First-principles data

monoclinic KMnF4·H2O(101) slab (space group #15), top layer K, then FH, from the bulk band edges / r²SCAN+U / electron affinity χ: 4.10 eV
monoclinic Cu2Al2Se3S(110) slab (space group #5), top layer Cu, then Se, from the bulk band edges / DFT (r2SCAN) / electron affinity χ: 3.48 eV
orthorhombic Mg2CdZn2Se5(010) slab (space group #44), top layer ZnSe, then MgSe, from the bulk band edges / r²SCAN+rVV10 / electron affinity χ: 4.26 eV
trigonal YAl3Cl12(10-12) slab (space group #151), top layer Cl, then 2 Cl, from the bulk band edges / hybrid DFT (HSE06) / electron affinity χ: 3.47 eV
rhombohedral TlSmSe2(0001) slab (space group #166), top layer a half layer of Tl, then Se, from the bulk band edges / r²SCAN+rVV10 (remark: 4f levels left out) / electron affinity χ: 2.47 eV
Cu2Al2TeSe3 (space group C2), (20-1) surface, ending in Cu over Se, from the bulk band edges / DFT (r2SCAN) / electron affinity χ: 3.75 eV
orthorhombic LiTbO2(100) slab (space group #62), top layer O, then Li, from the bulk band edges / hybrid DFT (HSE06) (remark: 4f levels left out) / electron affinity χ: 0.79 eV
wurtzite-stannite Cu2CdGeS4(010) slab (space group #31), top layer 2 S, then 2 Cu, from the bulk band edges / hybrid DFT (HSE06) / electron affinity χ: 4.13 eV
Pb(AsF6)F (space group P-1), (-131) surface, ending in half a plane of F over half a plane of As2F10, 2 F, Pb, Pb, half a plane of F and As2F10, from the bulk band edges / r²SCAN+rVV10 / electron affinity χ: 4.40 eV
rhombohedral Ba3Cr2S6(11-20) slab (space group #167), top layer 2 Ba, then 2 S, from the bulk band edges / hybrid DFT (HSE06) / electron affinity χ: 1.77 eV
Mg3V2O8 (space group Cmce), (110) surface, ending in O over half a plane of O and MgVO, from the bulk band edges / DFT (r2SCAN) / electron affinity χ: 4.50 eV
rhombohedral BaAg6F12(10-11) slab (space group #166), top layer Ag (out of AgF2), then 2 F (out of AgF2) and 2 F, from the bulk band edges / hybrid DFT (HSE06) / electron affinity χ: 6.97 eV
y-Y2Si2O7(010) slab, top layer a half layer of Y, then 2 O, from the bulk band edges / DFT (r2SCAN) / electron affinity χ: 0.16 eV
tetragonal BeSiSb2(001) slab (space group #122), top layer a half layer of BeSi, then 2 Sb, from the bulk band edges / hybrid DFT (HSE06) / electron affinity χ: 3.88 eV
orthorhombic Cd4OS3(110) slab (space group #31), top layer S, then Cd and S, from the bulk band edges / DFT (r2SCAN) / electron affinity χ: 5.32 eV
LaY3Se6 (space group P21/m), (100) surface, ending in Se over Y, Se and Se, from the bulk band edges / r²SCAN+rVV10 / electron affinity χ: 4.09 eV
rhombohedral LaCrO3(11-20) slab, top layer 2 O, then O, from the bulk band edges / r²SCAN+U / electron affinity χ: 2.50 eV
monoclinic Mg2Ni3O8(100) slab (space group #12), top layer Mg, then 4 O, from the bulk band edges / r²SCAN+U / electron affinity χ: 7.69 eV
orthorhombic PbSe(131) slab (space group #63), top layer PbSe, then PbSe, from the bulk band edges / r²SCAN+rVV10 / electron affinity χ: 3.74 eV; vs expt.: PbSe (Fm-3m): electron affinity = 4.2 eV
monoclinic SrNi2(PO4)2·2H2O(20-1) slab (space group #12), top layer a half layer of SrNi2, then 2 O, from the bulk band edges / hybrid DFT (HSE06) / electron affinity χ: 1.00 eV
orthorhombic KAuO2(001) slab (space group #47), top layer a half layer of K, then O, from the bulk band edges / DFT (r2SCAN) / electron affinity χ: 0.33 eV
cubic Ag3Sn2Ge3P6(110) slab (space group #217), top layer a half layer of Ag, then Ag2Sn2P2, from the bulk band edges / DFT (r2SCAN) / electron affinity χ: 3.97 eV
monoclinic SrLa2IrO6(10-1) slab (space group #14), top layer O, then O and O, from the bulk band edges / DFT (r2SCAN) / electron affinity χ: 3.15 eV
SrZr4(AsO4)6 (space group R-3), (10-14) surface, ending in O over Zr2O2, from the bulk band edges / DFT (r2SCAN) / electron affinity χ: 2.67 eV